Simulation summary

## Zr2CoNiGeSb (P21/m), (101) surface
DFT-r2SCAN results
WF: 3.63 eV

## (110) cubic perovskite YRh3B surface
r2SCAN+rVV10 results
WF: 4.09 eV

## scandium silicide Sc3Si5 (P-62m, no. 189), (20-21) surface plane
DFT-r2SCAN results
WF: 4.03 eV

## Ca-Pb compound CaPb5 (Cmmm, no. 65), (010) surface plane
DFT-r2SCAN results
WF: 3.97 eV

## Zr-Ru-Os compound Zr6RuOs2 (I4/mcm, no. 140), (001) surface plane
DFT-r2SCAN results
WF: 3.83 eV

## (111) L12 ScGa3 surface (Pm-3m, no. 221)
DFT-r2SCAN results
WF: 4.27 eV

## copper antimonide CuSb2 (Fm-3m, no. 225), (111) surface plane
r2SCAN+rVV10 results
WF: 4.59 eV

## YTcRu (Imma), (101) surface
DFT-r2SCAN results
WF: 2.63 eV